Simulation summary

We ran harmonic transition-state theory on optB88-vdW//rev-vdW-DF2 on Rh(acac)(CO)2_ad → Rh(CH3C(O)CHC(CH2)O)(CO)2_ad + H_ad on rhodium (211) bearing 5.6 preadsorbed CH3 per nm² (1.78 nm² cell, acac: acetylacetonate) (remark: the same calculation in rev-vdW-DF2 missed its lab check on clean surfaces' barriers; may be too fast, as any rise to the separated fragments isn't counted) and found that its log10 k_fwd (s⁻¹) at 200 °C is 7.0, its log10 k_fwd (s⁻¹) at 300 °C is 7.9, its log10 k_fwd (s⁻¹) at 400 °C is 8.6 and its common logarithm of the reaction probability per surface collision from the gas phase at 300 °C, layer blocking not included is 0.0.
When the O-transfer step from adsorbed CH3C(N)NCH2O to the Cu(111) surface, CH3C(N)NCH2O* → CH3C(N)NCH2* + O* is calculated with harmonic transition-state theory on r²SCAN+rVV10//rev-vdW-DF2 (remark: the same calculation in rev-vdW-DF2 missed its lab check on barriers), the log10 k_fwd (s⁻¹) at 200 °C is 6.0, the log10 k_fwd (s⁻¹) at 300 °C is 7.2, the log10 k_fwd (s⁻¹) at 400 °C is 8.1 and the log₁₀(k_−1/s⁻¹), reverse step, per site with θ = 1 for each reacting adsorbate, T = 300 °C is 11.0.
When CH2C(O)CC(CH)O* dissociation into CH2C(O)CCO* and CH* on O-precovered Ir(211) (3.7 O/nm²) (1.09 nm² cell) is calculated with harmonic transition-state theory on optB88-vdW//rev-vdW-DF2 (remark: the same calculation in rev-vdW-DF2 missed its lab check on clean surfaces' barriers), the log10 k_fwd (s⁻¹) at 200 °C is 0.3, the log10 k_fwd (s⁻¹) at 300 °C is 2.9, the log10 k_fwd (s⁻¹) at 400 °C is 4.6 and the log₁₀(k_−1/s⁻¹), reverse step, per site with θ = 1 for each reacting adsorbate, T = 300 °C is 1.1.
When the reaction SiCl4* → SiCl3* + Cl* on Si-terminated CoSi2(111) precovered with 3.4 (Cp) per nm² (1.49 nm² cell) is calculated with harmonic transition-state theory on rev-vdW-DF2 (remark: this method missed its lab check on clean surfaces' barriers; the barrier may be too high, as the path starts above the reactants' lowest state; the surface itself rearranges; the layer rearranges into a higher form than its reference, and a lower one may exist; the search may have missed a lower arrangement of the layer; the barrier may be too low, as DFT didn't follow the whole path; may be too fast, as any rise to the separated fragments isn't counted), the log10 k_fwd (s⁻¹) at 200 °C is -3.7, the log10 k_fwd (s⁻¹) at 300 °C is -0.7, the log10 k_fwd (s⁻¹) at 400 °C is 1.4 and the common logarithm of the reaction probability per surface collision from the gas phase at 300 °C, layer blocking not included is -13.1.
When the surface reaction HCOOH(ads) + Cl(ads) → HCOO(ads) + HCl(ads) on Mo(321) bearing 7.2 preadsorbed Cl per nm² (1.11 nm² cell) is calculated with harmonic transition-state theory on rev-vdW-DF2 (remark: this method missed its lab check on clean surfaces' barriers; the layer rearranges into a higher form than its reference, and a lower one may exist; the barrier may be too high, as the path starts above the reactants' lowest state), the lg(kf/s⁻¹) at 200 °C, site-normalised, unit coverages is -4.3, the lg(kf/s⁻¹) at 300 °C, site-normalised, unit coverages is -1.1 and the lg(kf/s⁻¹) at 400 °C, site-normalised, unit coverages is 1.1.
We ran harmonic transition-state theory on optB88-vdW//rev-vdW-DF2 on Al(CH3)2Cl* dissociation to Al(CH3)2* + Cl* on the Al/Ir termination of IrAl(110), Cl-precovered at 7.8 nm⁻² (1.02 nm² cell) (remark: the same calculation in rev-vdW-DF2 missed its lab check on clean surfaces' barriers; the surface itself rearranges; the layer rearranges into a higher form than its reference, and a lower one may exist; an adsorbed state may be short-lived; it may split as it lands; no saddle was found on the path; may be too fast, as any rise to the separated fragments isn't counted; the reactant is unbound in this method, so this means little) and found that its log10 k_fwd (s⁻¹) at 200 °C is 2.4, its log10 k_fwd (s⁻¹) at 300 °C is 4.5 and its log10 k_fwd (s⁻¹) at 400 °C is 6.0.
When the reaction Al(iPr-amd)(CH3)* → Al(CH3)* + iPr-amd* on Al-terminated Ni2Al3(10-11) (iPr-amd: N,N'-diisopropylacetamidinate) is calculated with harmonic transition-state theory on optB88-vdW//rev-vdW-DF2 (remark: the same calculation in rev-vdW-DF2 missed its lab check on barriers; DFT didn't follow the whole path), the log10 k_fwd (s⁻¹) at 200 °C is -1.2, the log10 k_fwd (s⁻¹) at 300 °C is 1.3, the log10 k_fwd (s⁻¹) at 400 °C is 3.0 and the log₁₀(k_−1/s⁻¹), reverse step, per site with θ = 1 for each reacting adsorbate, T = 300 °C is -0.9.
When the reaction Ru(CH2CHCH2)2(cod)* + H* → Ru(CH2CHCH2)(cod)* + CH3CHCH2* on Ru(0001) precovered with 10.1 H per nm² (1.59 nm² cell, cod: 1,5-cyclooctadiene) is calculated with harmonic transition-state theory on RPBE//rev-vdW-DF2 (remark: the search may have missed a lower arrangement of the layer; only an estimate, as no saddle converged; may be too fast, as any rise to the separated fragments isn't counted), the lg(kf/s⁻¹) at 200 °C, site-normalised, unit coverages is 1.6, the lg(kf/s⁻¹) at 300 °C, site-normalised, unit coverages is 3.8 and the lg(kf/s⁻¹) at 400 °C, site-normalised, unit coverages is 5.3.
When the reaction NbBr5* → NbBr4* + Br* on Si-terminated NbSi2(10-12) precovered with 6.5 Br per nm² (1.53 nm² cell) is calculated with harmonic transition-state theory on rev-vdW-DF2 (remark: this method missed its lab check on clean surfaces' barriers; the surface itself rearranges; the barrier may be far too high, as the top wasn't joined to the reactant; no saddle, as the path falls straight to the products; may be too fast, as any rise to the separated fragments isn't counted), the log10 k_fwd (s⁻¹) at 200 °C is 7.4, the log10 k_fwd (s⁻¹) at 300 °C is 8.4 and the log10 k_fwd (s⁻¹) at 400 °C is 9.0.
When I elimination from adsorbed cyclo[CH(SiI)CHCHCHCH] to cyclo[CH(Si)CHCHCHCH]* and I* on the ZrSi2(021) surface terminated by Si (axes c < a < b) is calculated with harmonic transition-state theory on r²SCAN+rVV10//rev-vdW-DF2 (remark: the same calculation in rev-vdW-DF2 missed its lab check on barriers), the log10 k_fwd (s⁻¹) at 200 °C is 10.1, the log10 k_fwd (s⁻¹) at 300 °C is 10.9, the log10 k_fwd (s⁻¹) at 400 °C is 11.4 and the log₁₀(k_−1/s⁻¹), reverse step, per site with θ = 1 for each reacting adsorbate, T = 300 °C is 1.3.
We ran harmonic transition-state theory on optB88-vdW//rev-vdW-DF2 on the reaction Al(CH2CHCH2)(N(CH3)2)* → Al(N(CH3)2)* + CH2CHCH2* on Al-terminated NiAl(100) (remark: the same calculation in rev-vdW-DF2 missed its lab check on barriers) and found that its log10 k_fwd (s⁻¹) at 200 °C is 4.8, its log10 k_fwd (s⁻¹) at 300 °C is 6.3, its log10 k_fwd (s⁻¹) at 400 °C is 7.3 and its log₁₀(k_−1/s⁻¹), reverse step, per site with θ = 1 for each reacting adsorbate, T = 300 °C is 2.5.
We ran harmonic transition-state theory on optB88-vdW//rev-vdW-DF2 on the reaction Al(CH3CH(CH2)CH3)3* → Al(CH3CH(CH2)CH3)2* + CH3CH(CH2)CH3* on Al-terminated θ-CuAl2(001) precovered with 1.6 Me-amd per nm² (1.83 nm² cell, Me-amd: N,N'-dimethylacetamidinate) (remark: the same calculation in rev-vdW-DF2 missed its lab check on clean surfaces' barriers; may be too fast, as any rise to the separated fragments isn't counted) and found that its log10 k_fwd (s⁻¹) at 200 °C is 8.6, its log10 k_fwd (s⁻¹) at 300 °C is 9.2, its log10 k_fwd (s⁻¹) at 400 °C is 9.6 and its common logarithm of the reaction probability per surface collision from the gas phase at 300 °C, layer blocking not included is 0.0.
When cleavage of chlorine from surface-bound SiCl2F2, with SiClF2 and Cl both staying adsorbed, on Mo5Si3(110) terminated by silicon is calculated with harmonic transition-state theory on rev-vdW-DF2 (remark: this method missed its lab check on barriers), the log10 k_fwd (s⁻¹) at 200 °C is 6.9, the log10 k_fwd (s⁻¹) at 300 °C is 7.8, the log10 k_fwd (s⁻¹) at 400 °C is 8.4, the log₁₀(k_−1/s⁻¹), reverse step, per site with θ = 1 for each reacting adsorbate, T = 300 °C is -4.1 and the common logarithm of the reaction probability per molecule striking the surface from the gas at 300 °C is -5.7.
When the reaction Co(tmeda)(C2H5)Cl* → Co(tmeda)Cl* + C2H5* on Co(0001) (tmeda: tetramethylethylenediamine) is calculated with harmonic transition-state theory on rev-vdW-DF2 (remark: this method missed its lab check on barriers; the path may rise further; the barrier may be far too high, as the path may not begin at the reactant's lowest pose; only an estimate, as no saddle converged), the log10 k_fwd (s⁻¹) at 200 °C is 1.0, the log10 k_fwd (s⁻¹) at 300 °C is 2.8 and the log10 k_fwd (s⁻¹) at 400 °C is 4.0.
When the reaction Ti(CH3CH(CH3)O)(CH3C(CH3)O)* → Ti(CH3CH(CH3)O)* + CH3C(CH3)O* on Si/Ti-terminated Ti5Si3(0001) is calculated with harmonic transition-state theory on RPBE//rev-vdW-DF2 (remark: the program warned about an electronic state; the saddle has no imaginary mode on a rigid slab), the log10 k_fwd (s⁻¹) at 200 °C is 7.0, the log10 k_fwd (s⁻¹) at 300 °C is 8.0, the log10 k_fwd (s⁻¹) at 400 °C is 8.6 and the log₁₀(k_−1/s⁻¹), reverse step, per site with θ = 1 for each reacting adsorbate, T = 300 °C is 7.4.
When the reaction ZrF2* → ZrF* + F* on Al-terminated D023-ZrAl3(110) is calculated with harmonic transition-state theory on RPBE//rev-vdW-DF2 (remark: the saddle has no imaginary mode on a rigid slab), the log10 k_fwd (s⁻¹) at 200 °C is 4.3, the log10 k_fwd (s⁻¹) at 300 °C is 5.8, the log10 k_fwd (s⁻¹) at 400 °C is 6.9 and the log₁₀(k_−1/s⁻¹), reverse step, per site with θ = 1 for each reacting adsorbate, T = 300 °C is 6.8.
When the reaction Si2H6* → 2 SiH3* on Ni/Si-terminated NiSi(111) precovered with 1.9 (EtCp) per nm² (1.54 nm² cell) is calculated with harmonic transition-state theory on RPBE//rev-vdW-DF2 (remark: the barrier may be far too high, as the top wasn't joined to the reactant; no saddle, as the path falls straight to the products; the reactant is unbound in this method, so this means little), the log10 k_fwd (s⁻¹) at 200 °C is 1.0, the log10 k_fwd (s⁻¹) at 300 °C is 2.6 and the log10 k_fwd (s⁻¹) at 400 °C is 3.7.
When the reaction Ta((CH3)3CN)(HN(CH3)2)(N(CH3)2)(NH)* → Ta((CH3)3CN)(N(CH3)2)(NH)* + HN(CH3)2* on N-terminated ε-TaN(10-11) is calculated with harmonic transition-state theory on r²SCAN+rVV10//rev-vdW-DF2 (remark: the same calculation in rev-vdW-DF2 missed its lab check on barriers; only an estimate, as no saddle converged), the log10 k_fwd (s⁻¹) at 200 °C is 6.9, the log10 k_fwd (s⁻¹) at 300 °C is 8.2, the log10 k_fwd (s⁻¹) at 400 °C is 9.1 and the log₁₀(k_−1/s⁻¹), reverse step, per site with θ = 1 for each reacting adsorbate, T = 300 °C is -4.1.
We ran harmonic transition-state theory on RPBE//rev-vdW-DF2 on the loss of one Cl atom from adsorbed RuCl(CO)2 to the Al/Ru-terminated RuAl(110) surface, leaving Ru(CO)2* and Cl* and found that its log10 k_fwd (s⁻¹) at 200 °C is 7.3, its log10 k_fwd (s⁻¹) at 300 °C is 8.1, its log10 k_fwd (s⁻¹) at 400 °C is 8.8 and its log₁₀(k_−1/s⁻¹), reverse step, per site with θ = 1 for each reacting adsorbate, T = 300 °C is 9.3.
We ran harmonic transition-state theory on RPBE//rev-vdW-DF2 on the reaction Pt(CH3)3(Cp)* → Pt(cyclo[CCHCHCHCH])(CH3)3* + H* on Si-terminated PtSi(011) (axes b < a < c) precovered with 17.7 Pt per nm² (1.58 nm² cell) (remark: an adsorbed state may be short-lived; the surface itself rearranges; may be too fast, as any rise to the separated fragments isn't counted) and found that its log10 k_fwd (s⁻¹) at 200 °C is 4.7, its log10 k_fwd (s⁻¹) at 300 °C is 6.3 and its log10 k_fwd (s⁻¹) at 400 °C is 7.4.
We ran harmonic transition-state theory on rev-vdW-DF2 on the reaction Sc(MeCp)2* + H* → Sc(MeCp)* + MeCpH* on Sc/Si-terminated ScSi(010) (axes c < a < b) (MeCpH: 1-methylcyclopentadiene) (remark: this method missed its lab check on barriers; the saddle is only one stage's, and another may be higher; DFT didn't follow the whole path) and found that its lg(kf/s⁻¹) at 200 °C, site-normalised, unit coverages is -10.9, its lg(kf/s⁻¹) at 300 °C, site-normalised, unit coverages is -6.6, its lg(kf/s⁻¹) at 400 °C, site-normalised, unit coverages is -3.6 and its log₁₀(k_−1/s⁻¹), reverse step, per site with θ = 1 for each reacting adsorbate, T = 300 °C is 10.3.
When dissociation of adsorbed SiClN(CH3)2 into adsorbed N(CH3)2 and SiCl on the (110) surface of tetragonal MoSi2, Mo/Si-terminated is calculated with harmonic transition-state theory on rev-vdW-DF2 (remark: this method missed its lab check on barriers), the log10 k_fwd (s⁻¹) at 200 °C is 4.6, the log10 k_fwd (s⁻¹) at 300 °C is 6.2, the log10 k_fwd (s⁻¹) at 400 °C is 7.3 and the log₁₀(k_−1/s⁻¹), reverse step, per site with θ = 1 for each reacting adsorbate, T = 300 °C is 7.2.
We ran harmonic transition-state theory on rev-vdW-DF2 on the reaction CHNH* → HCN* + H* on Al/Cu-terminated η2-CuAl(001) (axes b < c < a) (remark: this method missed its lab check on barriers) and found that its log10 k_fwd (s⁻¹) at 200 °C is -2.8, its log10 k_fwd (s⁻¹) at 300 °C is 0.0, its log10 k_fwd (s⁻¹) at 400 °C is 2.0 and its log₁₀(k_−1/s⁻¹), reverse step, per site with θ = 1 for each reacting adsorbate, T = 300 °C is 4.3.
When the reaction RuCl4* → RuCl3* + Cl* on Ru/Si-terminated CsCl-type RuSi(110) precovered with 4.1 I per nm² (0.97 nm² cell) is calculated with harmonic transition-state theory on rev-vdW-DF2 (remark: this method missed its lab check on clean surfaces' barriers; the layer rearranges into a higher form than its reference, and a lower one may exist; an adsorbed state may be short-lived; the saddle has no imaginary mode on a rigid slab; may be too fast, as any rise to the separated fragments isn't counted), the log10 k_fwd (s⁻¹) at 200 °C is 6.5, the log10 k_fwd (s⁻¹) at 300 °C is 7.6 and the log10 k_fwd (s⁻¹) at 400 °C is 8.3.